Calculated properties

1. amorphous InGaZnO<sub>4</sub> with a low mass density of 4.75 g cm⁻³, Ga atom (bonded to 4 O; 3.66 Å from the defect) at an O vacancy holding one H (charge +1; as H on metal; the missing O was bonded to 1 In, 1 Ga and 2 Zn; nearest metals Zn at 1.7 Å, Zn at 1.9 Å, Ga at 2.2 Å, In at 2.5 Å and Zn at 3.1 Å): LAK on r²SCAN geometries (remark: such values missed their lab check; a learned potential made the glass; the sign means little, as η is near 1) quadrupole interaction constant C_Q of the ⁷¹Ga nucleus -28.0 MHz